Computed values

Formula, Space group, System, Method, Remark, Result
4H-SiC, P63mc, "Si on C's site next to interstitial H, 4H polytype, charge -1, on the C site with 4 Si at 1.89 Å, atom: C with 4 Si at 1.86 to 1.89 Å, 2.3 Å from the defect", PBEsol ΔSCF on r2SCAN geometries, such values missed their lab check, C 1s core-level shift relative to the same site in the perfect crystal -0.84 eV; C 1s core-level binding energy shift relative to the average over C sites in the perfect crystal -0.82 eV
"a-InGaZnO4 (low density, 5.24 g/cc)", -, "O atom (bonded to 2 In, 1 Ga and 1 Zn; 2.02 Å from the defect) at interstitial H (charge -1; as a hydroxyl; nearest metals Ga at 2.4 Å, Zn at 2.5 Å, Ga at 2.6 Å, Zn at 2.6 Å and Zn at 3.0 Å)", HSE06 on r2SCAN geometries, "such values missed their lab check; a learned potential made the glass; metals trap two of the electrons, and in HSE06 such forms are almost never as stable as charge +1; includes a lasting rearrangement of the glass", ¹⁷O quadrupolar coupling constant C_Q -3.29 MHz